Simulation summary

Calculations on Mn3Ga2Al [Cmmm, No. 65] with r2SCAN yield a Mn 3d PDOS at EF (states/eV/Mn atom) of 0.41, a Ga 4s PDOS at EF (states/eV/Ga atom) of 0.007, a Ga 4p PDOS at EF (states/eV/Ga atom) of 0.20 and an Al 3p PDOS at EF (states/eV/Al atom) of 0.21.

Calculations on La4Pd12Al [Im-3m, No. 229] with r2SCAN yield a La 5d PDOS at EF (states/eV/La atom) of 0.16, a La 4f PDOS at EF (states/eV/La atom) of 0.035, a Pd 4d PDOS at EF (states/eV/Pd atom) of 0.081 and an Al 3p PDOS at EF (states/eV/Al atom) of 0.77.

With r2SCAN, we obtain for Ra2Am(BO3)2 [C2/m] a Ra 6d PDOS at EF (states/eV/Ra atom) of 0.007, an Am 6d PDOS at EF (states/eV/Am atom) of 0.004, an Am 5f PDOS at EF (states/eV/Am atom) of 0.60, a B 2p PDOS at EF (states/eV/B atom) of 0.001 and an O 2p PDOS at EF (states/eV/O atom) of 0.005.

Calculations on La3PtCu [C2/m, No. 12] with r2SCAN yield a La 5d PDOS at EF (states/eV/La atom) of 1.01, a La 4f PDOS at EF (states/eV/La atom) of 0.099, a Pt 5d PDOS at EF (states/eV/Pt atom) of 0.15 and a Cu 3d PDOS at EF (states/eV/Cu atom) of 0.068.

Calculations on Y2HfAlN [P4/mmm, No. 123] with r2SCAN yield an Y 4d PDOS at EF (states/eV/Y atom) of 0.76, a Hf 5d PDOS at EF (states/eV/Hf atom) of 1.28, an Al 3p PDOS at EF (states/eV/Al atom) of 0.12 and a N 2p PDOS at EF (states/eV/N atom) of 0.084.

With r2SCAN, we obtain for Rh6Zn5As [Immm, No. 71] a Rh 4d PDOS at EF (states/eV/Rh atom) of 0.44, a Zn 3d PDOS at EF (states/eV/Zn atom) of 0.012, an As 4s PDOS at EF (states/eV/As atom) of 0.024 and an As 4p PDOS at EF (states/eV/As atom) of 0.15.

With r2SCAN, we obtain for HoIrIn [P-62m, No. 189] a Ho 5d PDOS at EF (states/eV/Ho atom) of 0.61, an Ir 5d PDOS at EF (states/eV/Ir atom) of 0.44, an In 5s PDOS at EF (states/eV/In atom) of 0.044 and an In 5p PDOS at EF (states/eV/In atom) of 0.51.

With r2SCAN, we obtain for FePt4Zn3 [Pmma, No. 51] a Fe 3d PDOS at EF (states/eV/Fe atom) of 0.69, a Pt 5d PDOS at EF (states/eV/Pt atom) of 0.22 and a Zn 3d PDOS at EF (states/eV/Zn atom) of 0.008.

With r2SCAN, we obtain for Pd2Ag3Au2 [C2/m] a Pd 4d PDOS at EF (states/eV/Pd atom) of 0.32, an Ag 4d PDOS at EF (states/eV/Ag atom) of 0.047 and an Au 5d PDOS at EF (states/eV/Au atom) of 0.074.

With r2SCAN, we obtain for Mn23B3C3 [R3m, No. 160] a Mn 3d PDOS at EF (states/eV/Mn atom) of 0.63, a B 2p PDOS at EF (states/eV/B atom) of 0.11 and a C 2p PDOS at EF (states/eV/C atom) of 0.093.

With r2SCAN, we obtain for Hf3Pt2CuZn3 [P-62m, No. 189] a Hf 5d PDOS at EF (states/eV/Hf atom) of 0.96, a Pt 5d PDOS at EF (states/eV/Pt atom) of 0.19, a Cu 3d PDOS at EF (states/eV/Cu atom) of 0.11 and a Zn 3d PDOS at EF (states/eV/Zn atom) of 0.012.

With r2SCAN, we obtain for Ti2ON [P4/mmm, No. 123] a Ti 3d PDOS at EF (states/eV/Ti atom) of 0.91, an O 2p PDOS at EF (states/eV/O atom) of 0.10 and a N 2p PDOS at EF (states/eV/N atom) of 0.12.

Calculations on Pt14CuGa [Amm2, No. 38] with r2SCAN yield a Pt 5d PDOS at EF (states/eV/Pt atom) of 1.36, a Cu 3d PDOS at EF (states/eV/Cu atom) of 0.29, a Ga 4s PDOS at EF (states/eV/Ga atom) of 0.094 and a Ga 4p PDOS at EF (states/eV/Ga atom) of 0.15.

Calculations on Sr2Pb3 [P4/mbm, No. 127] with r2SCAN yield a Sr 4d PDOS at EF (states/eV/Sr atom) of 0.33, a Pb 6s PDOS at EF (states/eV/Pb atom) of 0.057 and a Pb 6p PDOS at EF (states/eV/Pb atom) of 0.53.

With r2SCAN, we obtain for Pt3Ga5Ge [C2/c, No. 15] a Pt 5d PDOS at EF (states/eV/Pt atom) of 0.24, a Ga 4s PDOS at EF (states/eV/Ga atom) of 0.13, a Ga 4p PDOS at EF (states/eV/Ga atom) of 0.31, a Ge 4s PDOS at EF (states/eV/Ge atom) of 0.11 and a Ge 4p PDOS at EF (states/eV/Ge atom) of 0.37.

Calculations on Ba2RhCu [Amm2, No. 38] with r2SCAN yield a Ba 5d PDOS at EF (states/eV/Ba atom) of 0.24, a Rh 4d PDOS at EF (states/eV/Rh atom) of 0.22 and a Cu 3d PDOS at EF (states/eV/Cu atom) of 0.065.

With r2SCAN, we obtain for Ti5Se4 [I4/m, No. 87] a Ti 3d PDOS at EF (states/eV/Ti atom) of 0.77 and a Se 4p PDOS at EF (states/eV/Se atom) of 0.070.

Calculations on CaHfAs2 [R-3m, No. 166] with r2SCAN yield a Ca 3d PDOS at EF (states/eV/Ca atom) of 0.072, a Hf 5d PDOS at EF (states/eV/Hf atom) of 0.16, an As 4s PDOS at EF (states/eV/As atom) of 0.001 and an As 4p PDOS at EF (states/eV/As atom) of 0.087.

Calculations on CrMnFeAs [F-43m] with r2SCAN yield a Cr 3d PDOS at EF (states/eV/Cr atom) of 0.37, a Mn 3d PDOS at EF (states/eV/Mn atom) of 0.026, a Fe 3d PDOS at EF (states/eV/Fe atom) of 0.55, an As 4s PDOS at EF (states/eV/As atom) of 0.028 and an As 4p PDOS at EF (states/eV/As atom) of 0.058.

With r2SCAN, we obtain for Sr3Mg2Ag4 [C2/m] a Sr 4d PDOS at EF (states/eV/Sr atom) of 0.72 and an Ag 4d PDOS at EF (states/eV/Ag atom) of 0.029.

Calculations on Ba2Sr6Cu3Co5O24 [P2, No. 3] with r2SCAN+U yield a Ba 5d PDOS at EF (states/eV/Ba atom) of 0.021, a Sr 4d PDOS at EF (states/eV/Sr atom) of 0.021, a Cu 3d PDOS at EF (states/eV/Cu atom) of 0.46, a Co 3d PDOS at EF (states/eV/Co atom) of 0.20 and an O 2p PDOS at EF (states/eV/O atom) of 0.54.

Calculations on NiPt6Cu2 [Fmmm, No. 69] with r2SCAN yield a Ni 3d PDOS at EF (states/eV/Ni atom) of 0.84, a Pt 5d PDOS at EF (states/eV/Pt atom) of 0.87 and a Cu 3d PDOS at EF (states/eV/Cu atom) of 0.45.

With r2SCAN, we obtain for YRhPt2 [P4/mmm, No. 123] an Y 4d PDOS at EF (states/eV/Y atom) of 0.35, a Rh 4d PDOS at EF (states/eV/Rh atom) of 1.36 and a Pt 5d PDOS at EF (states/eV/Pt atom) of 0.78.

With r2SCAN+rVV10, we obtain for ScGaTe2 [R-3m, No. 166] a Sc 3d PDOS at EF (states/eV/Sc atom) of 0.36, a Ga 4s PDOS at EF (states/eV/Ga atom) of 0.017, a Ga 4p PDOS at EF (states/eV/Ga atom) of 0.005, a Te 5s PDOS at EF (states/eV/Te atom) of 0.002 and a Te 5p PDOS at EF (states/eV/Te atom) of 0.024.